At the RPBE//r2SCAN+rVV10 level, the etch reaction AlF3(s) + 3 H2O(g) → Al(OH)3(g) + 3 HF(g) of crystalline AlF3 in R-3c (remark: only r2SCAN+rVV10 has a lab check's verdict) shows an energy of the overall reaction per atom removed of 3.28 eV.
According to rev-vdW-DF2//r2SCAN+rVV10, the reaction Hf* + 4 F* + 3 Hdmae(g) → Hf vacancy + HfF(dmae)3(g) + 3 HF(g) (dmae = 2-dimethylaminoethoxide) at a top Hf atom (originally bonded to 6 F; already out on the surface, 6.3 Å from its lattice site) on fluorinated monoclinic HfO2(-111) surface at a F coverage of 18.3 nm⁻² (in a rebuilt form of the surface, 1.31 nm² cell) (remark: r2SCAN+rVV10 missed its lab check on which materials etch; the surface has many rebuilt forms, and lower ones may exist; the surface is metastable, as it has a lower form) has an energy of the overall reaction per atom removed of 2.09 eV.